Computed values

We ran r2SCAN meta-GGA on GaAlPSb in P3m1 (shear strain of +1.12% between the [0001] and [11-20] directions) and found that its nearest-neighbor distance averaged over all atoms is 2.452 Å, its shortest Ga–neighbor distance in the first coordination shell is 2.471 Å and its longest center-to-vertex distance in the Ga coordination polyhedron is 2.649 Å.
When NbCu2 in P6/mmm is calculated with BLYP, the DOS near EF (about ±0.2 eV) is 0.320 states/eV per atom, the mean carrier speed at the Fermi energy is 5.331 10⁵ m/s, the G_Hill is 71.25 GPa, the E_Hill is 185.0 GPa, the elastic constant C11 is 265.5 GPa and the elastic constant C12 is 99.96 GPa.
When Xe in Fm-3m (at 8 GPa) is calculated with rev-vdW-DF2, the average electron effective mass is 0.41 m_e.
When Cs2NaVI6 in P-3m1 is calculated with r2SCAN meta-GGA (remark: doubtful: the run may have ended in a false, metastable or unconverged electronic or spin state), the DOS near EF (about ±0.2 eV) is 0.545 states/eV per atom and the spin polarization near the Fermi level is 99.96 %.
When LiHTe in Pmc21 (+0.75% biaxial strain in the (100) plane) is calculated with DFT (PBEsol), the longest center-to-vertex distance in the Li coordination polyhedron is 2.809 Å and the lattice strain perpendicular to the (100) planes is -0.740 %.
We ran HSE06 hybrid DFT on TaRuAgO6 in P312 and found that its calculated VBM–CBM gap is 0.00 eV.
We ran r2SCAN+rVV10 on an isolated sheet of ordered GeS1.5Te0.5 and found that its electron work function is 5.37 eV.
We ran DFT-LDA on Ba4IrO6 in R-3c and found that its net magnetization is 0.09 μB per atom.
When C14H14N4O6 in P-1 (under uniaxial strain of +1.2% in the [010] direction) is calculated with HSE06+D3, the longest center-to-vertex distance in the O coordination polyhedron is 1.267 Å and the mean transverse strain ε_trans is -0.465 %.
When Y2ReRu2 in Immm is calculated with r2SCAN meta-GGA, the DOS near EF (about ±0.2 eV) is 0.585 states/eV per atom, the G_Hill is 43.60 GPa, the E_Hill is 119.2 GPa, the ν_VRH is 0.366, the longitudinal sound velocity vl (polycrystalline) is 4.711 km s⁻¹ and the transverse sound velocity vt of the polycrystalline aggregate is 2.163 km s⁻¹.
When LaMnIn5 in P4/mmm is calculated with WC, the calculated VBM–CBM gap is 0.00 eV.
When ScSbSe3 in P21/m (+1.6% biaxial strain in the (001) plane) is calculated with HSE06+D3, the longest center-to-vertex distance in the Sc coordination polyhedron is 2.836 Å and the lattice strain perpendicular to the (001) planes is -1.413 %.
When Fe3Co3Ni in Fmm2 is calculated with EAM (force field), the volume per atom is 11.3 Å^3/atom.
When C6H11NSe5 in P1 is calculated with TPSSh, the calculated min. direct gap is 2.277 eV.
We ran PBEsol+DMFT on NiPtCu6 in P4/nmm and found that its largest long-lived d-shell local moment in the paramagnetic state is 0.112 Bohr magnetons, its highest instantaneous on-site magnetic moment of the d electrons is 0.962 Bohr magnetons and its quasiparticle mass enhancement is 1.207.
When ScCuPb in P63mc is calculated with DFT (PBEsol), the incompressibility is 86 GPa.
When antiperovskite Ti3InN is calculated with DFT (PBEsol), the volume per atom is 14.3 Å^3/atom.
We ran HSE06 hybrid DFT on ordered Ge0.5Si0.5O2 in I4_1md (biaxially strained by -3% in the (001) plane) and found that its calculated VBM–CBM gap is 5.74 eV.
When Ag3AsS4 in I-42m is calculated with DFT-LDA (remark: doubtful: it includes the strain energy of another functional's geometry), the ΔEf is -0.10 eV per atom.
We ran DFT (PBEsol) on Ca2Pd3AgIn4 in P-4m2 and found that its ΔEf is -0.50 eV per atom.
We ran HSE06+D3(BJ) on Bi4Ga4Se8TeS3 in Pm and found that its calculated min. direct gap is 0.174 eV.
We ran optB86b-vdW on MgZrIrIn in F-43m (remark: without LO-TO splitting) and found that its highest Γ-point phonon frequency is 290 cm^-1.
When IrCuZn6 in Pmm2 is calculated with DFT (PBEsol), the lowest q = 0 optical phonon frequency ν_opt (minus sign if imaginary) is 85.66 cm^-1.
We ran MACE-MPA-0 (machine-learned potential) on PtHg7 in Fm-3m and found that its ΔEf is 0.17 eV per atom.
When orthorhombic perovskite YScO3 (under uniaxial strain of -2% in the [001] direction) is calculated with evGW0@r2SCAN, the onset energy of strong light absorption (abs. coeff. 10/μm) is 7.544 eV, the R(589 nm) is 10.28 %, the index of refraction at 589 nm is 1.944, the optical extinction coefficient at a wavelength of 589 nm is 0.000, the index of refraction at 193 nm is 2.298 and the optical extinction coefficient at a wavelength of 193 nm is 0.000.
When In8N7Sb in P-4m2 is calculated with GFN1-xTB (tight binding), the G_Hill is 12.17 GPa, the E_Hill is 34.50 GPa, the elastic constant C11 is 100.2 GPa, the elastic constant C12 is 53.58 GPa, the elastic constant C13 is 56.50 GPa and the elastic constant C33 is 94.63 GPa.
We ran SCAN+rVV10 on CoAlCl6 in C2/c (remark: doubtful) and found that its average electron effective mass is 4.64 m_e.
When Hg5Al2 in C2/c is calculated with PET-OMAD-S (machine-learned potential), the lowest q = 0 optical phonon frequency ν_opt (minus sign if imaginary) is 18.10 cm^-1.
We ran HSE06 hybrid DFT on Mg2SnS2Te in P3m1 (remark: doubtful: it includes the strain energy of another functional's geometry) and found that its ΔEf is -0.93 eV per atom.
We ran r2SCAN meta-GGA on Ti4RuRh in P4/mmm (lattice fixed to that of Zr4RuRh) and found that its DOS near EF (about ±0.2 eV) is 1.073 states/eV per atom.
We ran r2SCAN meta-GGA on URhGa5 in P4/mmm (under uniaxial strain of +2.4% in the [100] direction) (remark: without LO-TO splitting) and found that its highest Γ-point phonon frequency is 255 cm^-1.
When BeZn3TeS3 in Amm2 is calculated with DFT (PBEsol), the ε(0) is 9.4.